Simulation summary

MACE-MPA-0 (machine-learned potential) predicts that V2Nb2Zr3HfN8 in P1, no. 1 has a heat of formation of -1.36 eV/atom. r²SCAN gives indium replacing bismuth (In_Bi) in BiPb3Pt in P4_2/mnm, no. 136 (1 out of 8) a N(E) within ~0.4 eV of EF of 0.402 states/eV per atom.